Simulation summary

1. wurtzite ZnO in P63mc, Cu on Zn's site next to Na on Zn's site, charge -1, spin 1/2, about Cs symmetry, nucleus: O with 3 Zn at 1.96 to 1.98 Å and 1 Cu at 1.99 Å, 1.99 Å from the atom with the most spin: HSE net p spin on the atom (in its PAW sphere) 0.019 electrons
2. B in fcc Au at the Σ = 11 symmetric tilt boundary, GB plane (113), rotation axis [1-10], area per solute atom of 0.71 nm²: GGA-PBEsol (remark: only its sign in r2SCAN was checked against measurements) Rice-Wang change in the work of separation per solute atom (negative if embrittling) (solute left where the cleavage finds it) -0.16 eV